Calculated properties

Q: What does WC give for Cu3 Zr1 [P63/mmc]?
A: The density of states within about 0.2 eV of the Fermi energy is 0.739 states/eV per atom.

Q: What does MVS give for the (11-20) surface of Al2C [P-3m1] (4.6 Å film)?
A: The work function Φ is 5.05 eV.